Simulation summary

crystal  space group  case  theory  remark  result
o-hafnium dioxide  Pca2<sub>1</sub>  H<sub>i</sub>-Ti<sub>Hf</sub> pair, charge -2, spin 1/2, about C1 symmetry, nucleus: Hf with 7 O at 2.05 to 2.22 Å, 3.4 Å from the atom with the most spin  HSE  the electron may be partly the host's own  spin-up minus spin-down electron count in the atom's Voronoi cell 0.001 electrons; atomic d spin population ρ<sub>d</sub> (PAW sphere) 0.001 electrons
4H-silicon carbide  -  point defect Hg<sub>Si</sub>, 4H polytype, charge +1, spin 3/2, on the hexagonal site of Si, about C3v symmetry, nucleus: Si with 4 C at 1.86 to 1.88 Å, 1.86 Å from the atom with the most spin, mean of 3 alike, the higher in isotropic coupling's size of 2 such  HSE  -  spin-up minus spin-down electron count in the atom's Voronoi cell 0.009 electrons; l = 0 projected spin population in the atom's PAW sphere -0.002 electrons; local p-channel spin population (PAW-sphere projection) -0.004 electrons; atomic d spin population ρ<sub>d</sub> (PAW sphere) 0.009 electrons
Si (silicon)  -  Ge<sub>Si</sub>-Au<sub>Si</sub> pair, charge +1, spin 1, about Cs symmetry, nucleus: Si with 3 Si at 2.34 to 2.36 Å and 1 Au at 2.43 Å, 2.43 Å from the atom with the most spin  HSE  the ground state is unsure  spin-up minus spin-down electron count in the atom's Voronoi cell 0.274 electrons; l = 0 projected spin population in the atom's PAW sphere 0.012 electrons; local p-channel spin population (PAW-sphere projection) 0.103 electrons; atomic d spin population ρ<sub>d</sub> (PAW sphere) 0.004 electrons
HfZrO<sub>4</sub> (HZO)  Pc  W<sub>Hf</sub>-N<sub>O</sub> pair, polar orthorhombic phase, Hf and Zr in alternate (001) planes, charge 0, spin 1/2, on the O site with 2 Hf and 1 Zr at a mean 2.11 Å, about C1 symmetry, nucleus: Zr with 7 O at 2.04 to 2.28 Å, 3.4 Å from the atom with the most spin  PBEsol on HSE06 geometries  -  spin-up minus spin-down electron count in the atom's Voronoi cell 0.013 electrons